Simulation summary

[optB88-vdW] CdZrO3 (space group R3c), +1.5% uniaxial strain along [1-100]: calculated minimum direct energy gap = 2.645 eV
[DFT-PBEsol] SrTiN₂ (space group P4/nmm), under 10 GPa: hole eff. mass (directional harmonic avg.) = 0.296 m_0
[GLLB-SC] GeC (space group P3m1), biaxial ε∥ = -4.5%, (0001) plane: calculated minimum direct energy gap = 4.191 eV
[DFT-PBE] InAl₂PAs₂ (space group Imm2): lattice parameter along the a axis = 4.088 Å, lattice constant b = 4.107 Å, length of lattice vector c = 17.44 Å, ρ = 3.964 g/cm³, average nearest-neighbor distance = 2.476 Å
[PET-MAD-S 1.6 (machine-learned potential)] Ga₃Al₅As₈ (space group P3m1), biaxial ε∥ = +2.4%, (11-20) plane: E_strained − E_unstrained = 11.57 meV atom⁻¹, mean biaxial stress (tension positive) = 3.304 GPa
[r²SCAN+D3(BJ)] ZrSn₂S₆ (space group C2/m), biaxial ε∥ = -2.25%, (001) plane: volume = 22.3 A^3/atom
[B3LYP] HfTiSi₂C₄ (space group P3m1), biaxial ε∥ = +3%, (0001) plane: calculated minimum direct energy gap = 2.490 eV
[DFT-PBEsol] CdMnSeTe (space group P3m1), on the lattice of CdZnSeTe: maximum local spin moment = 4.324 μ_B